r2SCAN+SOC gives RbIn4I5 (I4/m) a mean atomic volume of 44.1 Å³ per atom.